Simulation summary

Q: What does r²SCAN ΔSCF on r²SCAN+rVV10 geometries give for a surface Hf atom (bonded to 6 O, and to O of the adsorbate; 1.9 Å below the adsorbate-free surface's top heavy atom) beside the adsorbed product of the step O-H* + Ti(OiPr)4 → O-Ti(OiPr)3* + iPrOH on (-111)-oriented monoclinic HfO2 with a hydroxylated surface holding 2.3 terminal OH, 2.3 bridged OH and 2.3 H2O per square nanometre (coverage = 0.76/nm2) (remark: its lab check passed, but had no case like this; its calibration, in a metal, may not carry over; the product may have lower forms; less sure for a transition metal in a compound)?
A: The E_B(Hf 4f7/2) (adsorbate-free surface E_vac = 0, calibrated to one experimental line) is 20.93 eV.